Simulation summary

[DFT-PBEsol] NaAs (P4/mmm): incompressibility = 46 GPa
[DFT-PBE] Ba3ZrTi2O9 (Cmmm), uniaxially strained by -1.6% along [100] (remark: doubtful): harmonic average of the effective mass of holes over crystal directions = 1.252 m_0
[PET-OMAD-S (machine-learned potential)] Pt3Ga7 (Im-3m): average volume per atom = 16.8 A^3/atom
[PBE+D3(BJ)] ordered In0.5Al0.5N (Pmn2_1), (001) in-plane biaxial strain of +3%: harmonic average of the effective mass of holes over crystal directions = 0.425 m_0